{"compound": "V8FeCoZn2", "space_group": "I4/mmm", "method": "PET-OMat-S (machine-learned potential)", "lowest zone-centre optic mode frequency (negative when imaginary) [cm⁻¹]": 57.14}
{"compound": "MgCdZn₂O₄", "space_group": "Pm", "system": "biaxial ε∥ = +1%, (010) plane", "method": "DFT-PBEsol", "lowest zone-centre optic mode frequency (negative when imaginary) [cm⁻¹]": 66.25}
{"compound": "Cs₂CAs₂", "space_group": "I4/mmm", "method": "DFT-r2SCAN", "lowest zone-centre optic mode frequency (negative when imaginary) [cm⁻¹]": -30.20, "photon energy at which the absorption coefficient reaches 10 μm⁻¹ [eV]": 2.046, "reflectance at 589 nm [%]": 26.01, "n(589 nm)": 2.919, "Im(ñ) at 589 nm": 0.651, "n(193 nm)": 1.359}
{"compound": "WCu₃Al₂", "space_group": "P6₃/mmc", "method": "DFT-PBEsol", "lowest zone-centre optic mode frequency (negative when imaginary) [cm⁻¹]": 51.23}
{"compound": "PtNi₂CuTi₄", "space_group": "P4mm", "method": "DFT-PBEsol", "lowest zone-centre optic mode frequency (negative when imaginary) [cm⁻¹]": 62.23}
{"compound": "Ga₄Al₃Sb₄As₃", "space_group": "R3m", "method": "PET-OMAD-S (machine-learned potential)", "lowest zone-centre optic mode frequency (negative when imaginary) [cm⁻¹]": 27.55}
{"compound": "Sr₂ZrPd₃Sb₄", "space_group": "P4̄m2", "method": "DFT-PBEsol", "lowest zone-centre optic mode frequency (negative when imaginary) [cm⁻¹]": 34.80}
{"compound": "La₄GeAsTe₂", "space_group": "P2/m", "method": "DFT-PBEsol", "lowest zone-centre optic mode frequency (negative when imaginary) [cm⁻¹]": 65.11}
{"compound": "Ti2Mo2C3", "space_group": "R3m", "method": "MACE-MPA-0 (machine-learned potential)", "lowest zone-centre optic mode frequency (negative when imaginary) [cm⁻¹]": 71.37}
{"compound": "La4RuNi3", "space_group": "Pmm2", "method": "DFT-r2SCAN", "remark": "doubtful: it relaxed to a cell whose proportions differ from the given one's by over 8%", "lowest zone-centre optic mode frequency (negative when imaginary) [cm⁻¹]": 30.81}
{"compound": "Pb₁₀SSeTe₈", "space_group": "C2/m", "method": "PET-OMat-S (machine-learned potential)", "lowest zone-centre optic mode frequency (negative when imaginary) [cm⁻¹]": -66.43}
{"compound": "Be₂Sn₂P₃Sb", "space_group": "C2", "method": "vdW-DF2", "lowest zone-centre optic mode frequency (negative when imaginary) [cm⁻¹]": 85.68}
{"compound": "CuNi₂Se₄", "space_group": "C2/m", "method": "MACE-MPA-0 (machine-learned potential)", "lowest zone-centre optic mode frequency (negative when imaginary) [cm⁻¹]": 69.03}
{"compound": "Pd₃Al", "space_group": "I4/mmm", "method": "EAM (force field)", "remark": "doubtful: it relaxed to a cell whose proportions differ from the given one's by over 8%", "lowest zone-centre optic mode frequency (negative when imaginary) [cm⁻¹]": 128.8}
{"compound": "Nb₆MnAl", "space_group": "Pm3̄", "method": "HISS", "lowest zone-centre optic mode frequency (negative when imaginary) [cm⁻¹]": 97.43}
{"compound": "Fe₃Au₅CoNi", "space_group": "Pm", "method": "EAM (force field)", "lowest zone-centre optic mode frequency (negative when imaginary) [cm⁻¹]": 81.27}